Simulation summary

Formula  Symmetry  Case  Theory  Result
NdPd3S4  #223  neutral neodymium vacancy defect, 32-atom cell  DFT (PBEsol)  density of states within about 0.4 eV of the Fermi level 0.605 states/eV per atom; spin polarisation near the Fermi level 64.50 %; net spin moment of the cell 9.018 μB; largest spin moment on one atom 3.028 μB
ThIrSi3  I4mm  Ga substituting for Si (5-fold site), under -2% of biaxial strain in the (001) plane (on the ordered crystal's own axes), 16.7% Ga  DFT (PBEsol)  density of states within about 0.4 eV of the Fermi level 0.402 states/eV per atom
BaRuV2O8  #164  tin atom occupying a vanadium lattice site, 1 in 6  vdW-DF-cx  density of states within about 0.4 eV of the Fermi level 0.282 states/eV per atom; spin polarisation near the Fermi level -75.69 %; net spin moment of the cell 6.987 μB; largest spin moment on one atom 1.455 μB
CrCuAl intermetallic  P4/nmm  Al$_{Cu}$[0], 24-atom supercell  hybrid DFT (HSE06)  density of states within about 0.4 eV of the Fermi level 0.315 states/eV per atom
TiNbWAl  F-43m  -  DFT-LDA  density of states within about 0.4 eV of the Fermi level 0.661 states/eV per atom
MgFe$_6$Ge$_4$ (magnesium iron germanide)  R-3m  -  DFT (PBEsol)  density of states within about 0.4 eV of the Fermi level 0.887 states/eV per atom; spin polarisation near the Fermi level -47.26 %; largest spin moment on one atom 1.692 μB
Ba$_3$Mn$_2$CoO$_9$ (barium manganese cobalt oxide)  R3m  V$_{O}$[0] (site 1 of 3), 30-atom supercell  DFT (PBEsol)  density of states within about 0.4 eV of the Fermi level 0.350 states/eV per atom; net spin moment of the cell 0.000 μB; largest spin moment on one atom 2.320 μB
CoSn$_2$ intermetallic  I4/mcm  -  vdW-DF3-opt1  density of states within about 0.4 eV of the Fermi level 0.558 states/eV per atom
CaLa$_3$Pt$_2$ intermetallic  Pmc2$_1$  La$_{Ca}$[0], 24-atom supercell  DFT (r2SCAN)  density of states within about 0.4 eV of the Fermi level 0.932 states/eV per atom
RuRhNi$_2$Cu$_8$ intermetallic  I4/mmm  -  WC  density of states within about 0.4 eV of the Fermi level 0.894 states/eV per atom; spin polarisation near the Fermi level -1.61 %; largest spin moment on one atom 0.558 μB
SrRu2GeAs  I4mm  neutral Sr vacancy, 25-atom cell  r2SCAN+SOC  density of states within about 0.4 eV of the Fermi level 0.517 states/eV per atom
Ca$_2$IrGaO$_6$ (calcium iridium gallium oxide)  C2/m  Al$_{Ga}$, 1 in every 4 substituted  r2SCAN+rVV10  density of states within about 0.4 eV of the Fermi level 0.319 states/eV per atom; spin polarisation near the Fermi level -79.47 %; net spin moment of the cell 7.998 μB; largest spin moment on one atom 0.934 μB